reaction dmbd* → CH3C(CH)C(CH2)CH3* + H* on Ru/Si-terminated CsCl-type RuSi(110), dmbd: 2,3-dimethylbutadiene by r²SCAN+rVV10//rev-vdW-DF2 (remark: the same calculation in rev-vdW-DF2 missed its lab check) → reaction barrier measured from the adsorbed reactant 1.27 eV, transition-state energy referenced to the vapour-phase reactant -0.36 eV
elementary step NH3* + * → NH2* + H* on NiSi2(111) with Si termination by optB88-vdW//rev-vdW-DF2 (remark: the same calculation in rev-vdW-DF2 missed its lab check) → reaction barrier measured from the adsorbed reactant 0.84 eV, transition-state energy referenced to the vapour-phase reactant 0.09 eV
the reaction SiH3I* → SiH2I* + H* on Si-terminated NbSi2(10-12) by rev-vdW-DF2 (remark: this method missed its lab check; it probably has a faster way to split; the saddle is mainly another motion than the bond's breaking) → reaction barrier measured from the adsorbed reactant 0.12 eV, transition-state energy referenced to the vapour-phase reactant -0.39 eV
I–Si bond cleavage in adsorbed SiI, leaving I* and Si*, on tetragonal MoSi2(112) with Si termination by r²SCAN+rVV10//rev-vdW-DF2 (remark: the same calculation in rev-vdW-DF2 missed its lab check; the surface itself rearranges) → reaction barrier measured from the adsorbed reactant 0.11 eV
CoCl* → Co* + Cl* step on the mixed Al–Co-terminated CoAl(110) slab by rev-vdW-DF2 (remark: this method missed its lab check; the program warned about an electronic state) → reaction barrier measured from the adsorbed reactant 0.44 eV
bond-breaking step that turns adsorbed HCHO into adsorbed CH2 plus oxygen adatom on Al/Ni-terminated NiAl(110) by RPBE//rev-vdW-DF2 → reaction barrier measured from the adsorbed reactant 0.70 eV, transition-state energy referenced to the vapour-phase reactant 0.28 eV
the reaction AlBr2Cl* → AlBr2* + Cl* on Al-terminated γ-TiAl(110) by RPBE//rev-vdW-DF2 → reaction barrier measured from the adsorbed reactant 0.18 eV, transition-state energy referenced to the vapour-phase reactant -1.07 eV
CHNH2* dissociation to CHNH* and H* on NiSi(010) with mixed Ni/Si termination (indexed with b < a < c) by rev-vdW-DF2 (remark: this method missed its lab check) → reaction barrier measured from the adsorbed reactant 0.85 eV
the reaction AlH2* → AlH* + H* on Al-terminated RuAl(100) by r²SCAN+rVV10//rev-vdW-DF2 (remark: the same calculation in rev-vdW-DF2 missed its lab check) → reaction barrier measured from the adsorbed reactant 1.06 eV
elementary step SiClI3* + * → SiClI2* + I* on Mo3Si(110) with Si termination by r²SCAN+rVV10//rev-vdW-DF2 (remark: the same calculation in rev-vdW-DF2 missed its lab check; the barrier may be too low, as DFT didn't follow the whole path) → reaction barrier measured from the adsorbed reactant 0.19 eV, transition-state energy referenced to the vapour-phase reactant -2.16 eV
the reaction cyclo[C(CH(CH3)2)CH(O)CHC(CH3)CHCH]* → cyclo[C(CH(CH3)2)CH(O)CHC(CH2)CHCH]* + H* on Ru(0001) by r²SCAN+rVV10//rev-vdW-DF2 (remark: the same calculation in rev-vdW-DF2 missed its lab check) → reaction barrier measured from the adsorbed reactant 0.19 eV
dissociation of adsorbed SiO into O* and Si* on Mo(110) at a Si precoverage of 16.9 nm⁻², periodic surface cell of 1.12 square nanometres by optB88-vdW//rev-vdW-DF2 (remark: the same calculation in rev-vdW-DF2 missed its lab check on clean surfaces' barriers; the barrier may be too high, as the path starts above the reactants' lowest state) → reaction barrier measured from the adsorbed reactant 0.60 eV, transition-state energy referenced to the vapour-phase reactant -1.41 eV, transition-state destabilisation relative to the clean surface, both energies referenced to the gas (positive = less stable) 1.75 eV
the reaction Al(CH3)I2* → AlI2* + CH3* on Al-terminated Al3Ti(110) by RPBE//rev-vdW-DF2 → reaction barrier measured from the adsorbed reactant 0.34 eV, transition-state energy referenced to the vapour-phase reactant -0.70 eV
Rh(CH2CHCH2)3(ads) → Rh(CH2CHCH2)2(CH2CHCH)(ads) + H(ads) on Rh(111) at a CH2CHCH2 precoverage of 3.2 nm⁻², periodic surface cell of 1.57 square nanometres by optB88-vdW//rev-vdW-DF2 (remark: the same calculation in rev-vdW-DF2 missed its lab check on clean surfaces' barriers) → reaction barrier measured from the adsorbed reactant 1.16 eV, transition-state energy referenced to the vapour-phase reactant 0.55 eV
reaction Ta(N(CH3)2)5(NH2)* → Ta(N(CH3)2)5(NH)* + H* on N-terminated ε-TaN(10-11) by RPBE//rev-vdW-DF2 → reaction barrier measured from the adsorbed reactant 0.87 eV
WOF3* → WF3* + O* on W(110) by RPBE//rev-vdW-DF2 (remark: the barrier may be too low, as DFT didn't follow the whole path) → reaction barrier measured from the adsorbed reactant 0.72 eV
SiHCH3(ads) → SiCH3(ads) + H(ads) on Si-terminated IrSi(011) (axes b < a < c) by optB88-vdW//rev-vdW-DF2 (remark: the same calculation in rev-vdW-DF2 missed its lab check; the saddle has no imaginary mode on a rigid slab) → reaction barrier measured from the adsorbed reactant 0.52 eV
CH2OH* → HCHO* + H* on Ni(111) by rev-vdW-DF2 (remark: this method missed its lab check) → reaction barrier measured from the adsorbed reactant 0.68 eV
dissociation step *Ir(CH2CHCH2)(CH2CHCH) → *Ir(CH2CHCH2) + *CH2CHCH on the (110) facet of IrAl terminated by both Al and Ir by r²SCAN+rVV10//rev-vdW-DF2 (remark: the same calculation in rev-vdW-DF2 missed its lab check) → reaction barrier measured from the adsorbed reactant 1.39 eV
elementary step SiBrCl3* + * → SiBrCl2* + Cl* on Mo5Si3(110) with Si termination by RPBE//rev-vdW-DF2 (remark: the reactant is unbound in this method, so this means little) → reaction barrier measured from the adsorbed reactant 0.81 eV
bond-breaking step that turns adsorbed Al(C2H5)I into adsorbed Al(C2H5) plus iodine adatom on Al/Sc-terminated Al3Sc(111) by RPBE//rev-vdW-DF2 → reaction barrier measured from the adsorbed reactant 0.04 eV
CH2NH* → CH2N* + H* on Pt(111) by optB88-vdW//rev-vdW-DF2 (remark: the same calculation in rev-vdW-DF2 missed its lab check) → reaction barrier measured from the adsorbed reactant 1.33 eV, transition-state energy referenced to the vapour-phase reactant -0.13 eV
dissociation of adsorbed CHCHCHCHC into CHCCHCHC* and H* on Al-terminated θ-CuAl2(001) by rev-vdW-DF2 (remark: this method missed its lab check) → reaction barrier measured from the adsorbed reactant 0.65 eV
SiCl2F2* → SiClF2* + Cl* step on the Ni-terminated δ-Ni2Si(100) slab (axes b < a < c) by optB88-vdW//rev-vdW-DF2 (remark: the same calculation in rev-vdW-DF2 missed its lab check) → reaction barrier measured from the adsorbed reactant 0.31 eV, transition-state energy referenced to the vapour-phase reactant -0.48 eV